The (101) surface of PtIn4 (P4/nbm) (8.5 Å film) was studied in LDA, where its electronic density of states near the Fermi level (within about 0.2 eV) equals 0.504 states/eV per atom.

Within r2SCAN, the (110) surface of CuAlGe (F-43m) (8.1 Å film) is found to have an electronic density of states near the Fermi level (within about 0.2 eV) of 0.253 states/eV per atom.

A (0001) slab of SnSb3 (tin antimonide) (R-3m) (11.0 Å thick film) was studied in r2SCAN (remark: doubtful), where its electronic density of states near the Fermi level (within about 0.2 eV) equals 0.337 states/eV per atom.

Within HSE06, the (100) surface of MgY4In3 (I4/mmm) (10.5 Å film) is found to have an electronic density of states near the Fermi level (within about 0.2 eV) of 0.581 states/eV per atom.

Within r2SCAN+SOC, a (1 1 0) slab of intermetallic Ba2ZnIn (Fm-3m) (14.5 Å thick film) is found to have an electronic density of states near the Fermi level (within about 0.2 eV) of 0.883 states/eV per atom.

intermetallic Co3AgCu3 (R3m) was studied in LDA, where its electronic density of states near the Fermi level (within about 0.2 eV) equals 0.731 states/eV per atom, its spin polarisation near the Fermi level equals -56.76 % and its largest atomic spin magnetic moment equals 1.639 μ_B.

Within optPBE-vdW, a (11-20) slab of intermetallic Ba2PtNi (R3m) (8.6 Å thick film) is found to have an electronic density of states near the Fermi level (within about 0.2 eV) of 0.963 states/eV per atom, a spin polarisation near the Fermi level of -3.21 % and a largest atomic spin magnetic moment of 0.063 μ_B.

A (0 1 0) slab of intermetallic Ru3Pt2Ag (Cm) (4.1 Å thick film) was studied in mBEEF, where its electronic density of states near the Fermi level (within about 0.2 eV) equals 1.422 states/eV per atom.

Within PBEsol, the (110) surface of Zr4AuAg (P4/mmm) (6.9 Å film) is found to have an electronic density of states near the Fermi level (within about 0.2 eV) of 1.573 states/eV per atom.

A (1 0 1) slab of intermetallic V8Mo (I4/mmm) (5.6 Å thick film) was studied in PBEsol, where its electronic density of states near the Fermi level (within about 0.2 eV) equals 1.460 states/eV per atom.

Within r2SCAN+SOC, a (11-20) slab of PtPdAgB (platinum palladium silver boride) (R3m) (6.1 Å thick film) (remark: doubtful) is found to have an electronic density of states near the Fermi level (within about 0.2 eV) of 0.256 states/eV per atom.

Within HSE06, the (110) surface of ZrTiPd (P4/mmm) (9.0 Å film) is found to have an electronic density of states near the Fermi level (within about 0.2 eV) of 0.705 states/eV per atom.

Within r2SCAN+D3(BJ)-ATM+SOC, a (0 0 1) slab of intermetallic Sr4Ag (I4/m) (8.1 Å thick film) (remark: doubtful) is found to have an electronic density of states near the Fermi level (within about 0.2 eV) of 1.000 states/eV per atom.

The (11-20) surface of IrRh2Ni2Al5 (R3m) (6.2 Å film) was studied in r2SCAN (remark: doubtful), where its electronic density of states near the Fermi level (within about 0.2 eV) equals 0.460 states/eV per atom.

Within r2SCAN, intermetallic Ca2Zn3Al (Cm) is found to have an electronic density of states near the Fermi level (within about 0.2 eV) of 0.416 states/eV per atom.

Within HSE06, a (1 1 0) slab of intermetallic Sc5Co4Cu (P4/mmm) (8.7 Å thick film) is found to have an electronic density of states near the Fermi level (within about 0.2 eV) of 0.571 states/eV per atom.

Within HSE06, a (1 0 0) slab of intermetallic Ta4Co5 (I4/mmm) (4.0 Å thick film) is found to have an electronic density of states near the Fermi level (within about 0.2 eV) of 0.378 states/eV per atom, a spin polarisation near the Fermi level of 11.59 % and a largest atomic spin magnetic moment of 1.867 μ_B.

Within rev-vdW-DF2, a (001) film of Ba3Au2Ge4 (about 9 Å thick (on the ordered crystal's own axes), with Sr for the outermost Ba) is found to have an electronic density of states near the Fermi level (within about 0.2 eV) of 0.622 states/eV per atom.

Within PBEsol, a (11-20) slab of HfZr2MoC4 (hafnium zirconium molybdenum carbide) (R3m) (4.8 Å thick film) (remark: doubtful) is found to have an electronic density of states near the Fermi level (within about 0.2 eV) of 0.487 states/eV per atom.

A (11-20) slab of intermetallic TiNbMo (P3m1) (8.9 Å thick film) was studied in r2SCAN+D3(BJ)-ATM+SOC, where its electronic density of states near the Fermi level (within about 0.2 eV) equals 1.137 states/eV per atom.

The (10-10) surface of CaAg2Ga (R-3m) (7.8 Å film) was studied in HSE06, where its electronic density of states near the Fermi level (within about 0.2 eV) equals 0.461 states/eV per atom.

A (1 0 0) slab of intermetallic Ba2Sr2Ca3 (P-1) (7.7 Å thick film) was studied in r2SCAN+SOC, where its electronic density of states near the Fermi level (within about 0.2 eV) equals 1.597 states/eV per atom.

A (1 1 0) slab of ordered ScAs0.5Sb0.5 (P4/mmm) (8.4 Å thick film) was studied in PBEsol, where its electronic density of states near the Fermi level (within about 0.2 eV) equals 0.158 states/eV per atom.

The (11-20) surface of IrRh2Pt (R-3m) (5.4 Å film) was studied in r2SCAN+SOC, where its electronic density of states near the Fermi level (within about 0.2 eV) equals 1.770 states/eV per atom.

Within PBEsol, intermetallic ZnSnBi2 (I-42d) is found to have an electronic density of states near the Fermi level (within about 0.2 eV) of 0.105 states/eV per atom, a G_H of 15.75 GPa, a Hill Young's modulus E_H of 41.76 GPa, an elastic tensor component C11 of 53.13 GPa, an elastic tensor component C12 of 33.39 GPa and an elastic tensor component C13 of 32.82 GPa.

Within r2SCAN, a thin (101)-oriented layer of Zr4GaSi (zirconium gallium silicide) (film thickness ~8 Å, plane indexed on the ordered lattice, Cd replacing the outermost Ga atoms) is found to have an electronic density of states near the Fermi level (within about 0.2 eV) of 0.927 states/eV per atom.

Hf3MnIr2 (P4/mmm) was studied in mBEEF, where its electronic density of states near the Fermi level (within about 0.2 eV) equals 0.405 states/eV per atom.

A (1 0 0) slab of intermetallic Ag2Sn (I4/mmm) (5.5 Å thick film) was studied in PBEsol+D3, where its electronic density of states near the Fermi level (within about 0.2 eV) equals 0.287 states/eV per atom.

The (101) surface of Fe2PtPdNi2 (P4/mmm) (5.1 Å film) was studied in PBEsol+SOC, where its electronic density of states near the Fermi level (within about 0.2 eV) equals 1.165 states/eV per atom, its largest atomic spin magnetic moment equals 2.964 μ_B and its largest magnitude of the atomic orbital moment μ_L equals 0.096 μ_B.

Within LDA, a (0 0 1) slab of intermetallic MgZrRh (Pnma) (12.2 Å thick film) is found to have an electronic density of states near the Fermi level (within about 0.2 eV) of 0.727 states/eV per atom.

Within r2SCAN, a (1 0 0) slab of intermetallic VRh2Ga (I4/mmm) (3.9 Å thick film) is found to have an electronic density of states near the Fermi level (within about 0.2 eV) of 0.780 states/eV per atom, a spin polarisation near the Fermi level of 63.85 % and a largest atomic spin magnetic moment of 1.431 μ_B.

Within r2SCAN+rVV10, a (1 1 0) slab of intermetallic PtPd2Cu (Cmcm) (10.8 Å thick film) (remark: doubtful) is found to have an electronic density of states near the Fermi level (within about 0.2 eV) of 1.298 states/eV per atom.